As incorporated in Si(001) at ε = −3.5% under H exposure with Δμ(H) = −0.1 eV by VASP (PBE) → surface formation energy 0.318 J m-2, clearing chemical potential -0.909 eV, average surface stress τ$_{avg}$ 0.962 N/m, chemical-potential margin to the nearest phase boundary 0.034 eV, segregation energy ΔE$_{seg}$ -0.726 eV